Computed values

C13H12N4O2S2 (P-1, triclinic) | r2SCAN+rVV10 | hole mass (along b) 6.1 m_e | hole mass (normal to the bc plane) 19 m_e
Tl6PoO6 (R-3, rhombohedral) | r2SCAN shifted to the HSE06 gap | refractive index at long wavelengths 2.59 | electronic permittivity 6.70 | refractive index at 589 nm 2.95 | birefringence at long wavelengths 0.033 | birefringence at 589 nm 0.102 | onset of direct absorption at 1 per μm 2.18 eV
CaYCu10 (Pmmm) | r2SCAN | interband ε2 (0.5 eV) 75 | interband ε2 (0.75 eV) 49 | interband ε2 (1 eV) 29 | interband ε2 (1.25 eV) 18 | interband ε2 (1.5 eV) 11 | interband ε2 (2 eV) 9.1
AcInO2Se (P21/m, monoclinic) | r2SCAN+SOC | valence spin splitting 0.00 meV | valence spin splitting coefficient α 0.00 eV Å | conduction spin splitting 0.00 meV | conduction spin splitting coefficient α 0.00 eV Å
Cs4AuI3 (Cmmm) | r2SCAN+rVV10 | mean Bader charge (Cs) 0.81 e | mean Bader charge (Au) -0.80 e | mean Bader charge (I) -0.81 e
Na3Li2TlI6 (C2/m, monoclinic) | r2SCAN+rVV10 | formation energy -1.28 eV per atom
ZrTeS (Pm, monoclinic) | HSE06 | theoretical band gap 0.00 eV
SrRh2Sn (P63/mmc, hexagonal), 119Sn Mössbauer spectrum | r2SCAN | isomer shift against CaSnO3 or SnO2 (Sn) 1.62 mm/s | quadrupole splitting (Sn) -1.47 mm/s | field gradient Vzz (Sn) 17.7 ×10²¹ V/m² | field gradient's asymmetry (Sn) 0.00
Fe5Pt4Au (P4/mmm, tetragonal) | r2SCAN | elastic constant (C11) 366 GPa | elastic constant (C12) 87.2 GPa | elastic constant (C13) 160 GPa | elastic constant (C33) 284 GPa | elastic constant (C44) 94.2 GPa | elastic constant (C66) 43.7 GPa
Cs3TlHg2Br8 (P-3m1, trigonal) | r2SCAN+rVV10 | nearest neighbours (Hg–Br) 2.52 Å | nearest neighbours (Tl–Br) 3.08 Å | nearest neighbours (Cs–Br) 3.44 Å
BaAu2AsSe4 (I222, orthorhombic) | r2SCAN+rVV10 | states at Fermi level with spin-orbit coupling 0.43 per eV per atom
K2Pb(SO4)2 (potassium lead sulfate) (R-3m, rhombohedral) | r2SCAN | field gradient Vzz (K) -0.37 ×10²¹ V/m² | field gradient's asymmetry (K) 0.00 | quadrupole coupling size (K) 0.536 MHz | highest NQR line (K) 0.268 MHz | field gradient Vzz (Pb) -15.9 ×10²¹ V/m² | field gradient's asymmetry (Pb) 0.00
VO(PO4) (vanadyl phosphate) (C2/c, monoclinic) | r2SCAN+SOC | valence spin splitting 0.00 meV | valence spin splitting coefficient α 0.00 eV Å | conduction spin splitting 0.00 meV | conduction spin splitting coefficient α 0.00 eV Å
PtScF6 (P-1, triclinic) | r2SCAN | nearest neighbours (Sc–F) 1.96 Å | nearest neighbours (Pt–F) 1.98 Å
CaS2O6 (R3) | r2SCAN+rVV10 shifted to the HSE06 gap | refractive index at 589 nm (across c) 1.59 | refractive index at 589 nm (along c) 1.57
CsHgPO4 (Pnma, orthorhombic) | r2SCAN | mean Bader basin volume (Cs) 35.8 Å³ | mean Bader basin volume (Hg) 22.1 Å³ | mean Bader basin volume (P) 2.9 Å³ | mean Bader basin volume (O) 16.2 Å³